Computed values

* RuCo2NiSi8 in Cmmm: PBEsol calculated E_gap 0.00 eV
* lautite (AsCuS), (001)-oriented surface, 10.7 Å thick layer: PET-OMat-S (machine-learned potential) γ_surf 0.90 J m-2